DFT results

Compound	Space group	Functional	Remark	Result
rhombohedral GeS2Sn	#166	WC	without LO-TO splitting	highest phonon wavenumber at q = 0 (without LO–TO splitting) 232 cm-1
3C-SiC	F-43m	PBE	doubtful: it includes the strain energy of another functional's geometry	E − E(R3m) -643.4 meV/atom